Simulation summary

| Crystal | Space group | Case | Theory | Result |
|---|---|---|---|---|
| trigonal Mg4 Mo2 O9 | No. 165 | - | HSE06 | theoretical minimum direct band gap 1.52 eV; mass density 4.61 g/cm^3 |
| monoclinic Ba3 O8 Ti3 | No. 12 | neutral oxygen vacancy (VO), O-rich conditions | r²SCAN | E<sub>f</sub> 5.85 eV |